Computed values

Task: estimate the DFT-r2SCAN result for a Nb substitutional on Zr (Nb_{Zr}) in YZr2Zn9 in C2/m (on 1 of 6 sublattice sites).
Answer: density of states within about 0.4 eV of the Fermi level 0.605 states/eV per atom

Task: estimate the DFT-r2SCAN result for a neutral Pt vacancy defect (v_{Pt}) in CoPtNiSi6 in P3m1 (36-atom supercell).
Answer: density of states within about 0.4 eV of the Fermi level 0.219 states/eV per atom

Q: What does DFT-PBEsol give for As substituting for Co in TaCo2 in Fd-3m (1 in 16)?
A: The density of states within about 0.4 eV of the Fermi level is 1.286 states/eV per atom, the net spin moment of the cell is 0.000 μB and the largest spin moment on one atom is 0.000 μB.

Q: What does MS1 give for a Sb substitutional on Si (Sb_{Si}) in Hf5Si3 in P6_3/mcm (on 1 of 12 sublattice sites)?
A: The density of states within about 0.4 eV of the Fermi level is 0.486 states/eV per atom.

Task: estimate the DFT-HSE06 result for a Sn substitutional on Ti (Sn_{Ti}) (site 2 of 2) in Zr2Ti4NbN7 in R-3m (8.33% Sn doping) (remark: doubtful: the cells may differ in a second way, such as a distortion that only some of them made, so their differences needn't come from the stated change).
Answer: density of states within about 0.4 eV of the Fermi level 0.289 states/eV per atom

Task: estimate the DFT-PBEsol result for PdAl4Si in I4_1/amd.
Answer: density of states within about 0.4 eV of the Fermi level 0.279 states/eV per atom

Task: estimate the HSE03 result for Ni substituting for Ti in C54 TiSi2 in Fddd (1 in 12).
Answer: density of states within about 0.4 eV of the Fermi level 0.296 states/eV per atom

Q: What does MS0 give for MgTi3C in Pm-3m?
A: The density of states within about 0.4 eV of the Fermi level is 0.565 states/eV per atom.

Task: estimate the DFT-PBEsol result for a neutral Ni antisite on the Cu site (Ni_{Cu}) in NiCu2In in P4/mmm (32-atom supercell).
Answer: density of states within about 0.4 eV of the Fermi level 0.451 states/eV per atom

Q: What does DFT-r2SCAN give for an In substitutional on Ga (In_{Ga}) in MAX-phase Ta2GaC (on 1 of 8 sublattice sites)?
A: The density of states within about 0.4 eV of the Fermi level is 0.342 states/eV per atom.

Q: What does HISS give for TiB2 in P-3m1?
A: The density of states within about 0.4 eV of the Fermi level is 0.101 states/eV per atom.

Q: What does mBEEF give for a neutral Zr vacancy defect (v_{Zr}) (next to 12 Zr) in MgZr3 in P4/mmm (36-atom supercell)?
A: The density of states within about 0.4 eV of the Fermi level is 1.026 states/eV per atom.

Task: estimate the HISS result for a Ge substitutional on Al (Ge_{Al}) (6-fold site) in Sc3Cu2Al7 in C2/m (on 1 of 21 sublattice sites).
Answer: density of states within about 0.4 eV of the Fermi level 0.285 states/eV per atom

Task: estimate the BEEF-vdW result for a Sn substitutional on Ti (Sn_{Ti}) (site 1 of 4) in Ti4V3C3N4 in R3m (8.33% Sn doping) (remark: doubtful: the cells may differ in a second way, such as a distortion that only some of them made, so their differences needn't come from the stated change).
Answer: density of states within about 0.4 eV of the Fermi level 0.476 states/eV per atom

Task: estimate the DFT (LDA) result for InPd2SnBi in C2/m.
Answer: density of states within about 0.4 eV of the Fermi level 0.418 states/eV per atom

Q: What does DFT (LDA) give for an Al substitutional on Ga (Al_{Ga}) in TiNbGaC in P6_3mc (25% Al doping)?
A: The density of states within about 0.4 eV of the Fermi level is 0.332 states/eV per atom.

Q: What does DFT-PBEsol give for Ga substituting for Co in CoAlSi in F-43m (1 in 8)?
A: The density of states within about 0.4 eV of the Fermi level is 0.540 states/eV per atom.

Task: estimate the r²SCAN+SOC result for Y substituting for W in WAs2 in C2/m (1 in 12).
Answer: density of states within about 0.4 eV of the Fermi level 0.374 states/eV per atom

Q: What does SOGGA give for a Sr substitutional on Y (Sr_{Y}) in YRuAl11 in C2/m (on 1 of 4 sublattice sites)?
A: The density of states within about 0.4 eV of the Fermi level is 0.405 states/eV per atom.

Q: What does DFT-HSE06 give for a neutral Ni interstitial in Ni4Ag3In3 in P-3m1 (30-atom cell)?
A: The density of states within about 0.4 eV of the Fermi level is 0.378 states/eV per atom.

Task: estimate the DFT-HSE06 result for a K substitutional on Sr (K_{Sr}) (12-fold site) in Sr2Mg5Si3 in Cmm2 (on 1 of 6 sublattice sites).
Answer: density of states within about 0.4 eV of the Fermi level 0.228 states/eV per atom

Task: estimate the WC result for Nb substituting for Zr (site 1 of 4) in Zr5Te6 in P-3m1 (1 in 15).
Answer: density of states within about 0.4 eV of the Fermi level 0.669 states/eV per atom

Q: What does WC give for a neutral Hf vacancy defect (v_{Hf}) in HfTi2TaN4 in Pmm2 (32-atom supercell)?
A: The density of states within about 0.4 eV of the Fermi level is 0.329 states/eV per atom.

Task: estimate the SOGGA result for Ir3Zn in I4/mmm.
Answer: density of states within about 0.4 eV of the Fermi level 0.639 states/eV per atom